{"compound": "gaseous Si(NEtMe)(OMe)2", "system": "name: (ethylmethylamido)dimethoxosilicon", "method": "binary-encounter-Bethe (BEB) theory on Hartree-Fock orbitals with an ωB97M-V threshold", "remark": "not checked against measurements", "peak value of the total electron ionisation cross-section Q_ion [Å²]": 21.2, "incident electron energy at maximum ionization cross section [eV]": 80}
{"compound": "gaseous NbH5", "system": "name: niobium pentahydride", "method": "binary-encounter-Bethe (BEB) theory on Hartree-Fock orbitals with an ωB97M-V threshold", "remark": "not checked against measurements; Hartree-Fock's electronic state may differ from DFT's", "peak value of the total electron ionisation cross-section Q_ion [Å²]": 7.46, "incident electron energy at maximum ionization cross section [eV]": 63}
{"compound": "gaseous CuCp", "system": "name: (cyclopentadienyl)copper", "method": "binary-encounter-Bethe (BEB) theory on Hartree-Fock orbitals with an ωB97M-V threshold", "remark": "not checked against measurements; Hartree-Fock's electronic state may differ from DFT's", "peak value of the total electron ionisation cross-section Q_ion [Å²]": 13.4, "incident electron energy at maximum ionization cross section [eV]": 86}
{"compound": "gaseous SiCl3(OMe)", "system": "name: trichloro(methoxy)silane", "method": "binary-encounter-Bethe (BEB) theory on Hartree-Fock orbitals with an ωB97M-V threshold", "remark": "not checked against measurements", "peak value of the total electron ionisation cross-section Q_ion [Å²]": 15.0, "incident electron energy at maximum ionization cross section [eV]": 77}
{"compound": "gaseous InO2", "system": "name: indium dioxide", "method": "binary-encounter-Bethe (BEB) theory on Hartree-Fock orbitals with an ωB97M-V threshold", "remark": "not checked against measurements", "peak value of the total electron ionisation cross-section Q_ion [Å²]": 6.59, "incident electron energy at maximum ionization cross section [eV]": 95}
{"compound": "gaseous SiHFCl", "system": "name: chlorofluorosilyl radical", "method": "binary-encounter-Bethe (BEB) theory on Hartree-Fock orbitals with an ωB97M-V threshold", "peak value of the total electron ionisation cross-section Q_ion [Å²]": 7.02}
{"compound": "gaseous TaO(OMe)", "system": "name: methoxooxotantalum", "method": "binary-encounter-Bethe (BEB) theory on Hartree-Fock orbitals with an ωB97M-V threshold", "remark": "not checked against measurements; Hartree-Fock's electronic state may differ from DFT's; spin-contaminated", "peak value of the total electron ionisation cross-section Q_ion [Å²]": 10.4, "incident electron energy at maximum ionization cross section [eV]": 78}
{"compound": "gaseous Rh(cod)", "system": "name: (1,5-cyclooctadiene)rhodium", "method": "binary-encounter-Bethe (BEB) theory on Hartree-Fock orbitals with an ωB97M-V threshold", "remark": "not checked against measurements; Hartree-Fock's electronic state may differ from DFT's", "peak value of the total electron ionisation cross-section Q_ion [Å²]": 26.3, "incident electron energy at maximum ionization cross section [eV]": 74}
{"compound": "gaseous Ga(tBu)3", "system": "name: tris(tert-butyl)gallium", "method": "binary-encounter-Bethe (BEB) theory on Hartree-Fock orbitals with an ωB97M-V threshold", "remark": "not checked against measurements", "peak value of the total electron ionisation cross-section Q_ion [Å²]": 35.4, "incident electron energy at maximum ionization cross section [eV]": 74}
{"compound": "gaseous GaH(NMe2)", "system": "name: (dimethylamido)hydridogallium", "method": "binary-encounter-Bethe (BEB) theory on Hartree-Fock orbitals with an ωB97M-V threshold", "remark": "not checked against measurements", "peak value of the total electron ionisation cross-section Q_ion [Å²]": 11.3, "incident electron energy at maximum ionization cross section [eV]": 74}
{"compound": "gaseous SnCl4(NHMe2)", "system": "name: tetrachloro(dimethylamine)tin", "method": "binary-encounter-Bethe (BEB) theory on Hartree-Fock orbitals with an ωB97M-V threshold", "remark": "not checked against measurements", "peak value of the total electron ionisation cross-section Q_ion [Å²]": 22.9, "incident electron energy at maximum ionization cross section [eV]": 72}
{"compound": "gaseous MoCl6", "system": "name: molybdenum hexachloride", "method": "binary-encounter-Bethe (BEB) theory on Hartree-Fock orbitals with an ωB97M-V threshold", "remark": "not checked against measurements; Hartree-Fock's electronic state may differ from DFT's", "peak value of the total electron ionisation cross-section Q_ion [Å²]": 21.7, "incident electron energy at maximum ionization cross section [eV]": 72}
{"compound": "gaseous ZrOBr2", "system": "name: dibromooxozirconium", "method": "binary-encounter-Bethe (BEB) theory on Hartree-Fock orbitals with an ωB97M-V threshold", "remark": "not checked against measurements; Hartree-Fock's electronic state may differ from DFT's", "peak value of the total electron ionisation cross-section Q_ion [Å²]": 12.7, "incident electron energy at maximum ionization cross section [eV]": 70}
{"compound": "gaseous AlMe(SiMe3)", "system": "name: methyl(trimethylsilyl)aluminium", "method": "binary-encounter-Bethe (BEB) theory on Hartree-Fock orbitals with an ωB97M-V threshold", "remark": "not checked against measurements", "peak value of the total electron ionisation cross-section Q_ion [Å²]": 19.2, "incident electron energy at maximum ionization cross section [eV]": 64}
{"compound": "gaseous SnO(OH)", "system": "name: hydroxooxotin", "method": "binary-encounter-Bethe (BEB) theory on Hartree-Fock orbitals with an ωB97M-V threshold", "remark": "not checked against measurements", "peak value of the total electron ionisation cross-section Q_ion [Å²]": 6.53, "incident electron energy at maximum ionization cross section [eV]": 80}
{"compound": "gaseous PH(tBu)", "system": "name: (tert-butyl)hydridophosphorus", "method": "binary-encounter-Bethe (BEB) theory on Hartree-Fock orbitals with an ωB97M-V threshold", "remark": "not checked against measurements", "peak value of the total electron ionisation cross-section Q_ion [Å²]": 14.6, "incident electron energy at maximum ionization cross section [eV]": 70}
{"compound": "gaseous Ir(C5Me5)(C2H4)", "system": "name: (ethylene)(pentamethylcyclopentadienyl)iridium", "method": "binary-encounter-Bethe (BEB) theory on Hartree-Fock orbitals with an ωB97M-V threshold", "remark": "not checked against measurements; Hartree-Fock's electronic state may differ from DFT's", "peak value of the total electron ionisation cross-section Q_ion [Å²]": 35.5, "incident electron energy at maximum ionization cross section [eV]": 74}
{"compound": "gaseous Sn(O2CH)", "system": "name: (formato)tin", "method": "binary-encounter-Bethe (BEB) theory on Hartree-Fock orbitals with an ωB97M-V threshold", "remark": "not checked against measurements", "peak value of the total electron ionisation cross-section Q_ion [Å²]": 8.40, "incident electron energy at maximum ionization cross section [eV]": 72}
{"compound": "gaseous RhCl2(NH2)", "system": "name: amidodichlororhodium", "method": "binary-encounter-Bethe (BEB) theory on Hartree-Fock orbitals with an ωB97M-V threshold", "remark": "not checked against measurements; Hartree-Fock's electronic state may differ from DFT's; a ground state's spin is unsure", "peak value of the total electron ionisation cross-section Q_ion [Å²]": 13.3, "incident electron energy at maximum ionization cross section [eV]": 78}
{"compound": "gaseous AlH(NMe2)", "system": "name: (dimethylamido)hydridoaluminium", "method": "binary-encounter-Bethe (BEB) theory on Hartree-Fock orbitals with an ωB97M-V threshold", "remark": "not checked against measurements", "peak value of the total electron ionisation cross-section Q_ion [Å²]": 11.5, "incident electron energy at maximum ionization cross section [eV]": 67}
{"compound": "gaseous Te(OH)", "system": "name: hydroxotellurium", "method": "binary-encounter-Bethe (BEB) theory on Hartree-Fock orbitals with an ωB97M-V threshold", "remark": "not checked against measurements", "peak value of the total electron ionisation cross-section Q_ion [Å²]": 6.72, "incident electron energy at maximum ionization cross section [eV]": 62}
{"compound": "gaseous GaCl3(C2H4)", "system": "name: trichloro(ethylene)gallium", "method": "binary-encounter-Bethe (BEB) theory on Hartree-Fock orbitals with an ωB97M-V threshold", "remark": "not checked against measurements", "peak value of the total electron ionisation cross-section Q_ion [Å²]": 16.3, "incident electron energy at maximum ionization cross section [eV]": 74}
{"compound": "gaseous Sn(SMe)4", "system": "name: tetrakis(methanethiolato)tin", "method": "binary-encounter-Bethe (BEB) theory on Hartree-Fock orbitals with an ωB97M-V threshold", "remark": "not checked against measurements", "peak value of the total electron ionisation cross-section Q_ion [Å²]": 30.6, "incident electron energy at maximum ionization cross section [eV]": 64}
{"compound": "gaseous c-C5H10", "system": "name: cyclopentane", "method": "binary-encounter-Bethe (BEB) theory on Hartree-Fock orbitals with an ωB97M-V threshold", "peak value of the total electron ionisation cross-section Q_ion [Å²]": 12.9}
{"compound": "gaseous Zn(SiH3)", "system": "name: (silyl)zinc", "method": "binary-encounter-Bethe (BEB) theory on Hartree-Fock orbitals with an ωB97M-V threshold", "remark": "not checked against measurements", "peak value of the total electron ionisation cross-section Q_ion [Å²]": 8.24, "incident electron energy at maximum ionization cross section [eV]": 57}
{"compound": "gaseous Sb(SiH3)3", "system": "name: tris(silyl)antimony", "method": "binary-encounter-Bethe (BEB) theory on Hartree-Fock orbitals with an ωB97M-V threshold", "remark": "not checked against measurements", "peak value of the total electron ionisation cross-section Q_ion [Å²]": 18.1, "incident electron energy at maximum ionization cross section [eV]": 56}
{"compound": "gaseous Pt(CO)4", "system": "name: tetracarbonylplatinum", "method": "binary-encounter-Bethe (BEB) theory on Hartree-Fock orbitals with an ωB97M-V threshold", "remark": "not checked against measurements; Hartree-Fock's electronic state may differ from DFT's", "peak value of the total electron ionisation cross-section Q_ion [Å²]": 15.8, "incident electron energy at maximum ionization cross section [eV]": 92}
{"compound": "gaseous SiFI", "system": "name: fluoroiodosilylene", "method": "binary-encounter-Bethe (BEB) theory on Hartree-Fock orbitals with an ωB97M-V threshold", "remark": "not checked against measurements", "peak value of the total electron ionisation cross-section Q_ion [Å²]": 9.08, "incident electron energy at maximum ionization cross section [eV]": 60}
{"compound": "gaseous RhCp(CO)(OH2)", "system": "name: aqua(carbonyl)(cyclopentadienyl)rhodium", "method": "binary-encounter-Bethe (BEB) theory on Hartree-Fock orbitals with an ωB97M-V threshold", "remark": "not checked against measurements; Hartree-Fock's electronic state may differ from DFT's", "peak value of the total electron ionisation cross-section Q_ion [Å²]": 21.8, "incident electron energy at maximum ionization cross section [eV]": 80}
{"compound": "gaseous TeCl4", "system": "name: tellurium tetrachloride", "method": "binary-encounter-Bethe (BEB) theory on Hartree-Fock orbitals with an ωB97M-V threshold", "remark": "not checked against measurements", "peak value of the total electron ionisation cross-section Q_ion [Å²]": 16.1, "incident electron energy at maximum ionization cross section [eV]": 70}
{"compound": "gaseous Ga(OiPr)2", "system": "name: diisopropoxogallium", "method": "binary-encounter-Bethe (BEB) theory on Hartree-Fock orbitals with an ωB97M-V threshold", "remark": "not checked against measurements", "peak value of the total electron ionisation cross-section Q_ion [Å²]": 21.2, "incident electron energy at maximum ionization cross section [eV]": 82}
{"compound": "gaseous Si(O)MeCl", "system": "name: chloro(methyl)oxosilicon", "method": "binary-encounter-Bethe (BEB) theory on Hartree-Fock orbitals with an ωB97M-V threshold", "remark": "not checked against measurements", "peak value of the total electron ionisation cross-section Q_ion [Å²]": 9.71, "incident electron energy at maximum ionization cross section [eV]": 78}